Simulation summary

Task: estimate the EAM (force field) result for Ti2CuAl in P4/mmm (remark: without LO-TO splitting).
Answer: highest Γ-point phonon frequency 285 cm^-1